Crystal & System & Theory & Remark & Result \\
\hline
Mo(110) (clean surface) & reaction GaMe3 → GaMe2* + Me* (GaMe3 = trimethylgallium) at a full inhibitor layer of aniline (bound by aniline → C6H6N* + ½ H2; 2.6 per nm²), less one molecule per cell,, 1.54 nm² cell & rev-vdW-DF2//r2SCAN+rVV10 & not checked against measurements & reaction energy (from the separated reactants to the adsorbed products) -2.11 eV \\
clean ruthenium (0001) surface & reaction Co(C5H5)(CO)* → Co(C5H5)* + CO* (further dissociation; following CoCp(CO)2 → Co(C5H5)(CO)* + CO*; the grafted Co is bonded to three Ru of the surface), 1.01 nm² cell & r2SCAN+rVV10 & not checked against measurements; a structure isn't fully relaxed & reaction energy (to the product, at the best site found) 0.05 eV \\